Compound; Symmetry; System; Method; Remark; Result
TS of the ligand exchange WCl₆(g) + Zn(C₂H₅)₂(g) → W(C₂H₅)Cl₅(g) + Zn(C₂H₅)Cl(g); -; singlet path; ωB97X-V; -; "distance between the Zn and Cl atoms of the bond being made 2.52 Å; Mayer bond order of the forming Zn-Cl bond 0.28"
bare W(110) slab; -; "Cl atom (in ClSi; bonded to Si) of reacted Si2Cl6 (split into ClSi (on W), Cl2Si (on W) and 3 × Cl (on W)), coverage 0.88 per nm²"; RPBE ΔSCF on r²SCAN+rVV10 geometries; "its lab check passed, but had no case like this; other products may be lower"; Cl 2p3/2 binding energy (referenced to the Fermi level, calibrated to one measured line) 199.03 eV
(001)-oriented SrRuO₃/P4mm-BaTiO₃/SrRuO₃ heterostructure with SrO-terminated electrodes under short-circuit boundary conditions; -; 17 cation planes thick, ending in TiO2, cubic perovskite SrRuO3 strained to fit the film, abrupt single-domain model, with Zr in place of all the outermost cations at its top interface, polarized toward the top interface, at the interface that the polarization points toward; r²SCAN+rVV10; not checked against measurements; "distance between the film's outermost cation plane and the first electrode plane 2.12 Å; Δz_buckling (first electrode layer) 0.19 Å; Q_Bader/A of the electrode's nearer half -0.28 e/nm²; mean Bader charge q_Bader of the film's outermost O -1.38 e; max. height of film O above the film's terminating cation layer -0.20 Å"
Ga dangling bond (backed by three N) with added H near the interface of Al2O3 on Al0.25Ga0.75N(0001); -; 0.8 Å into the Al0.25Ga0.75N from interface 1, the Ga face, (0001), of Al0.25Ga0.75N against Al2O3; HISS; "one site in one model; shallow levels aren't counted; a lower structure may be missing; the passivant doesn't stay bonded at the defect; the defect moves or rebonds away from this site"; "stable defect charge at EF − EV = 0, with EV that of Al₀.₂₅Ga₀.₇₅N 2 e; most stable defect charge when the Fermi energy is at the bottom of the Al₀.₂₅Ga₀.₇₅N conduction band 0.00 e"
CH₃CH(CH₃)CH₃ adsorbed on the Al/Sc-terminated Al₃Sc(111) surface; -; -; rev-vdW-DF2; this method missed its lab check on binding energies; "harmonic free energy of adsorption at 10 Pa and 200 °C 0.66 eV; harmonic free energy of adsorption at 10 Pa and 300 °C 0.87 eV; harmonic free energy of adsorption at 10 Pa and 400 °C 1.09 eV"
a-InGaZnO₄ surface with an areal OH density of 6.9 × 10¹⁴ cm⁻²; -; reaction O-H* + AlMe2(OiPr) → O-AlMe(OiPr)* + CH4 (first ligand exchange), 1.16 nm² cell; RPBE//r²SCAN+rVV10; "not checked against measurements; one patch of a glass that a learned potential made"; "reaction energy from separated reactants to separated products -2.51 eV; pre-desorption reaction energy E_rxn (vs. separated reactants) -2.37 eV; energy cost of releasing the product molecule from the surface into the gas phase -0.14 eV"
H interstitial in amorphous Ga-Zn-O (Ga:Zn = 1:1); -; 162-atom sample no. 8; HSE06 (relaxed in HSE06); "a learned potential made the glass; not checked against measurements; the RPA puts such levels lower in energy"; "(+1/-1) transition level below the conduction band minimum (most stable site for each charge state, hydride only for charge -1) -0.44 eV; (+1/-1) charge transition level below the conduction band minimum, between the most stable site of each charge state -0.44 eV"
Ru₂Si; Pnma; r2SCAN structure, axes b < a < c; r²SCAN + Boltzmann transport with a constant mean free path; "this method missed its lab check; a component's sign depends on the scattering that is assumed"; "ordinary Hall coefficient R0 at 295 K in a weak field parallel to a (negative for electron-like carriers) 1.80 ×10⁻¹⁰ m³/C; weak-field ordinary Hall coefficient at 295 K with the magnetic field along the b axis 1.50 ×10⁻¹⁰ m³/C; weak-field ordinary Hall constant at 295 K for a c-axis field (positive if hole-like) -0.415 ×10⁻¹⁰ m³/C; direction-averaged ordinary low-field Hall coefficient RH at 295 K (negative for electrons) 0.964 ×10⁻¹⁰ m³/C"
5-layer stack of WS2 in AbA CaC AbA BcB CaC stacking; -; sites lettered from the bottom, anions in capitals; r²SCAN+rVV10; not checked against measurements; "average electrostatic potential at the atoms of layer 5 relative to those of layer 4 (layers numbered from the bottom) -60.9 mV; interlayer electron transfer from layer 4 up to layer 5 1.71 ×10¹² cm⁻²"
an isolated pair of neutral H and Ti atoms; -; lowest electronic state found; scalar-relativistic r²SCAN; -; "energy of the second-lowest electron configuration found relative to the lowest at r = 0.7 Å 0.01 eV; energy of the second-lowest electron configuration found relative to the lowest at r = 0.8 Å 0.01 eV; energy of the second-lowest electron configuration found relative to the lowest at r = 0.9 Å 0.02 eV; energy of the second-lowest electron configuration found relative to the lowest at r = 1 Å 0.07 eV; energy of the second-lowest electron configuration found relative to the lowest at r = 1.1 Å 0.07 eV; energy of the second-lowest electron configuration found relative to the lowest at r = 1.2 Å 0.06 eV"
protolytic elimination of HBr from MoO₂Br₂ + CH₃OH to form MoO₂(CH₃O)Br in the gas phase; -; -; transition-state theory with Eckart tunneling on ωB97M-V//ωB97X-D3(BJ); this method missed its lab check on rates; "log10 of the per-collision reaction probability at 100 °C in the high-pressure limit -9.7; log10 of the per-collision reaction probability at 200 °C in the high-pressure limit -8.8; log10 of the per-collision reaction probability at 300 °C in the high-pressure limit -8.1; log10 of the per-collision reaction probability at 400 °C in the high-pressure limit -7.6"
MoSi₂; -; (4 3 -3) surface, C11b structure, unreconstructed, vicinal to (110); r²SCAN+rVV10 on rescaled PBEsol geometries; not checked against measurements; WF 4.2 eV
Al(CH3)2Cl adsorbed on Ru(0001); -; -; rev-vdW-DF2; "this method missed its lab check on binding energies; some starts fell apart, so it may be short-lived"; "harmonic free energy of adsorption at 10 Pa and 200 °C -0.49 eV; harmonic free energy of adsorption at 10 Pa and 300 °C -0.20 eV; harmonic free energy of adsorption at 10 Pa and 400 °C 0.08 eV"
aqueous-phase scission of the silicon–germanium bond in SiH₂(GeH₃)-GeH₃ (a molecular model for SiGe) by the F⁻ ion; -; 3 further explicit waters, etchant at 1 mol/L, associative path; DLPNO-CCSD(T)/CBS//B3LYP-D4 plus ωB97M-V/SMD solvation; "this method missed its lab check; the change with temperature is unreliable; ωB97M-V's barriers for Ge and SiGe are far above those from measured etch rates"; common logarithm of the transition-state theory (TST) rate per bond per second in 1 molar etchant at 80 °C -1.9
Cu(111) (clean surface); -; "reaction C2H3O2* + H2O → AcOH + OH* at a full inhibitor layer of acetic acid (bound by AcOH → C2H3O2* + ½ H2; 6.7 per nm²), 1.48 nm² cell"; r²SCAN+rVV10; this method missed its lab check on layers' densities and losses; "ETS − E(separated reactants) -0.05 eV; reaction energy from the separated reactants to the adsorbed products -0.43 eV; reaction energy from the separated reactants to the separated products 0.68 eV; byproduct desorption energy, E_des 1.11 eV"
a free-standing (110) film of 5 cation layers cut from polar orthorhombic (Pmn21) HfO2; -; indexed on a 3.4 × 5.1 × 3.8 Å cell, with 2 H2O taken up on each face per 47 Å² cell; r²SCAN+rVV10; "not checked against measurements; sensitive to the arrangement of H"; "mean d(M–O_3c) on the higher-E_vac face 2.12 Å; mean Bader charge qB of oxygen with 3 cation neighbours at the face where the vacuum level is higher -1.31 e; mean d(M–O_4c) on the higher-E_vac face 2.22 Å; mean Bader charge qB of oxygen with 4 cation neighbours at the face where the vacuum level is higher -1.36 e; average bond distance d_avg on the higher-vacuum-level face for OH coordinated by 1 cation 2.05 Å; average Bader charge q(OH) at sites with 1 nearest-neighbour cation on the face of higher vacuum level -0.66 e"